{"compound": "Mn2FeGeO7(OH)", "space_group": "Pm", "method": "DFT-r2SCAN", "net magnetization [μB per atom]": 0.00}
{"compound": "Ca2GeSiN4", "space_group": "Pbca, no. 61", "method": "DFT-r2SCAN", "net magnetization [μB per atom]": 0.00}
{"compound": "LiNdSeS", "space_group": "R3m, no. 160", "method": "DFT-r2SCAN", "remark": "4f moments left out", "net magnetization [μB per atom]": 0.00}
{"compound": "K4Na2Al2H11", "space_group": "P4mm", "method": "DFT-r2SCAN", "net magnetization [μB per atom]": 0.00}